Calculated properties

crystal & system & functional & remark & N 1s CLS (reference: N bonded to 2 C and Si in SiH$_{3}$(NiPr$_{2}$) gas, WF of the adsorbate-free surface added) [eV] \\
\hline
pristine NiAl (110) facet & N atom (bonded to 2 C and Si) of intact adsorbed SiH3(NiPr2), areal coverage of 1.08 per square nanometer & RPBE ΔSCF on r2SCAN+rVV10 geometries & not checked against measurements; partly dissociated, with a bond stretched by over 18% & -0.90 \\